First-principles data

According to ωB97X-D3(BJ), the reactant complex of the gas-phase oxidative addition Rh(acac) + HBr → RhH(acac)Br (triplet; acac: acetylacetonate) has a Hirshfeld group charge Q of the atoms originating from the first reactant of -0.14 e and an excess of spin-up over spin-down electrons on the first reactant's atoms of 1.97.
According to r²SCAN+rVV10, one N2 molecule in amorphous SiOₓ with x = 1.5 (modelled as Si44O66) (at one cell's bottleneck, in a ring of 8 Si and 6 O atoms, centred 2.07 Å from the nearest atom of the undisturbed glass, closest contact N to O 2.44 Å) (remark: the glass is a bond-switching model; the top is approximate, as no saddle converged) has a hop distance over the barrier of 6.1 Å, a largest net atomic displacement in the glass network on barrier crossing of 0.1 Å, an activation energy for that single hop out of the shallower well (coarser computational settings) of 1.52 eV and a single-hop migration barrier from the deeper site (coarser settings) of 1.59 eV.